| compound | space group | method | result |
|---|---|---|---|
| Ti5Re4Ga | P4/mmm, no. 123 | r²SCAN | mean Bader charge on titanium atoms 1.33 e; mean Bader charge on rhenium atoms -1.43 e; mean Bader charge on gallium atoms -0.94 e |
| Hf2CoP | P21/m | r²SCAN | interband imaginary permittivity ε″ at 0.5 eV 52; interband imaginary permittivity ε″ at 0.75 eV 39; interband imaginary permittivity ε″ at 1 eV 33; interband imaginary permittivity ε″ at 1.25 eV 26; interband imaginary permittivity ε″ at 1.5 eV 20; interband imaginary permittivity ε″ at 2 eV 15 |